According to PET-MAD-S 1.6+D3(BJ) (machine-learned potential), BaAsBS4 (No. 12) has a minimum optical phonon frequency ω_min at the Γ point (imaginary modes negative) of 29.92 cm⁻¹.
According to r2SCAN+D3(BJ), C20H16Cl4Cu4P4 (No. 2) has a minimum optical phonon frequency ω_min at the Γ point (imaginary modes negative) of 33.90 cm⁻¹.
At the HSE06 level, Al3PdPt2Hf3 (No. 189) shows a minimum optical phonon frequency ω_min at the Γ point (imaginary modes negative) of 103.7 cm⁻¹.
According to PET-OMat-S (machine-learned potential), AlFe6Si (No. 123) has a minimum optical phonon frequency ω_min at the Γ point (imaginary modes negative) of 157.4 cm⁻¹.